DFT results

| compound | space group | system | functional | density of states within about 0.4 eV of the Fermi level [states/eV per atom] |
|---|---|---|---|---|
| Au₂Cu intermetallic | #62 | - | HSE06 | 0.235 |
| LaPtCu₄ intermetallic | #216 | neutral missing Cu atom, 24-atom cell | PBEsol | 0.444 |
| Pd₅CuGa₆ intermetallic | #65 | - | r²SCAN | 0.289 |
| RhZn7 | Fm-3m | neutral Zn vacancy (next to 2 Rh and 10 Zn), 32-atom cell | HISS | 0.284 |